Simulation summary

Cd3Zn2SeTe4 (Imm2, no. 44) by WC -> theoretical min. direct gap 0.648 eV
VPtGa (I4mm), (110) surface, 7.8 Å film by HSEsol (remark: doubtful: it includes the strain energy of another functional's geometry) -> γ_surf 2.12 J/m2
AlSiP3 (Pnma), (001) surface, 12.1 Å film by PET-OMAD-S (machine-learned potential) -> γ_surf 0.77 J/m2
KNa7O4 (P3m1, no. 156) by DFT-PBEsol -> cell volume per atom 19.3 Å³/atom